Computed values

the aqueous conversion of [Sr(C6H5O2)(H2O)7]⁺ (square antiprismatic, singlet, ligand bound by 1 phenolic O, protonated at phenolic O) to [Sr(C6H5O2)(H2O)5]⁺ (pentagonal bipyramidal, singlet, ligand bound by 1 phenolic O and 1 phenolic OH, protonated at coordinated phenolic O), balanced by liquid water; ligand, in any protonation state: catecholate | PBE0-D3(BJ)/SMD//B3LYP-D4 with no outer waters (remark: not checked against measurements) | standard Gibbs energy change at 25 °C: -3.5 kJ/mol
the aqueous conversion of [Ce(C5H7O2)(H2O)6]³⁺ (square antiprismatic, singlet, ligand bound by 2 carbonyl O) to [Ce(C5H7O2)(H2O)7]³⁺ (capped square antiprismatic, singlet, ligand bound by 2 carbonyl O), balanced by liquid water; ligand, in any protonation state: acetylacetonate | PBE0-D3(BJ)/SMD//B3LYP-D4 with no outer waters (remark: not checked against measurements) | standard Gibbs energy change at 25 °C: 6.2 kJ/mol